Simulation summary

r2SCAN+rVV10 predicts that a surface Mo atom (bonded to O and 10 Mo, and to Cl of the adsorbate; 1.1 Å below the adsorbate-free surface's top heavy atom; one of 4 alike) beside reacted MoOCl4 (split into Cl3MoO (on Mo and O) and Cl (on Mo)) on Mo(110) slab with a p(2×1) array of O adatoms in threefold-coordinated hollows (½ monolayer) (coverage = 0.89/nm2) (remark: other products may be lower) has a Mo–O bond length of 2.15 Å, a length of the shortest molybdenum–molybdenum bond of 2.57 Å, a Mo-Mo bond length (max) of 3.24 Å and a substrate–adsorbate bond distance d(Mo–Cl) of 2.58 Å.